Formula & Space group & System & Theory & Remark & Result \\
\hline
AlGa$_{4}$N$_{3}$P$_{2}$ & R3m, rhombohedral & Si$_{N}$ (next to 1 Al and 3 Ga), 11.1% Si-doped & GGA-PBEsol & doubtful & density of states within about 0.4 eV of the Fermi level 0.128 states/eV per atom \\
HfWN2 & P-6m2 & Zr substituting for Hf, 25% Zr & r2SCAN+SOC & - & density of states within about 0.4 eV of the Fermi level 0.140 states/eV per atom \\
LaPd$_{5}$ & P6/mmm, hexagonal & V$_{Pd}^{×}$ (8-fold site), 36-atom supercell & GGA-PBEsol & - & density of states within about 0.4 eV of the Fermi level 0.710 states/eV per atom \\
CNTiZr & R3m, rhombohedral & N$_{C}^{×}$, 28-atom supercell & r²SCAN & - & density of states within about 0.4 eV of the Fermi level 0.297 states/eV per atom \\
Co$_{4}$NiSi$_{10}$ & C2/m, monoclinic & - & LDA & - & density of states within about 0.4 eV of the Fermi level 0.264 states/eV per atom \\
NbSi$_{4}$TiZr$_{2}$ & Pm, monoclinic & - & r²SCAN & - & density of states within about 0.4 eV of the Fermi level 0.391 states/eV per atom \\
Ti5CN4 & R-3m & Zr substituting for Ti (site 1 of 3), 20% Zr & GGA-PBEsol & - & density of states within about 0.4 eV of the Fermi level 0.358 states/eV per atom \\
Si$_{8}$TaW$_{3}$ & Pmmm, orthorhombic & V$_{Si}^{×}$ (next to 5 Si, 1 Ta and 4 W), 24-atom supercell & LDA & - & density of states within about 0.4 eV of the Fermi level 0.324 states/eV per atom \\
AlPdY & P31m, trigonal & V$_{Pd}^{×}$ (next to 3 Al and 6 Y), 27-atom supercell & r²SCAN & - & density of states within about 0.4 eV of the Fermi level 0.641 states/eV per atom \\
ordered TiSi$_{0.5}$Ge$_{0.5}$ & C2/m, monoclinic & Sb$_{Si}$, 1-in-7 replacement & LDA & - & density of states within about 0.4 eV of the Fermi level 0.684 states/eV per atom \\
AgMg$_{2}$Sr & P4/mmm, tetragonal & - & GGA-PBE & - & density of states within about 0.4 eV of the Fermi level 0.574 states/eV per atom \\
Sn3S4Te2 & P3m1 & - & PBE+D3(BJ) & - & density of states within about 0.4 eV of the Fermi level 0.326 states/eV per atom \\
BiO$_{3}$Ru & R3c, rhombohedral & Pb$_{Bi}$, 1-in-6 replacement & GGA-PBEsol & - & density of states within about 0.4 eV of the Fermi level 0.628 states/eV per atom \\
ordered W$_{0.5}$Mo$_{0.5}$Te$_{2}$ & P2$_{1}$/m, monoclinic & Sb$_{Te}$ (site 1 of 4), 6.25% Sb-doped & PBE+D3(BJ) & - & density of states within about 0.4 eV of the Fermi level 0.325 states/eV per atom \\
Co$_{3}$Ir & Pm-3m, cubic & - & GGA-PBE & - & density of states within about 0.4 eV of the Fermi level 1.439 states/eV per atom; spin polarisation near the Fermi level -29.42 %; largest spin moment on one atom 1.600 μB; Drude plasma energy (mean over directions) 6.593 eV; resistivity times mean free path, ρλ (mean over directions) 4.831 10⁻¹⁶ Ω m²; energy of mixing from Ir and Co in the Fm-3m structure 34.22 meV/atom \\
HfTe$_{2}$ & P-3m1, trigonal & O$_{i}^{×}$, 27-atom supercell & GGA-PBE & - & density of states within about 0.4 eV of the Fermi level 0.232 states/eV per atom \\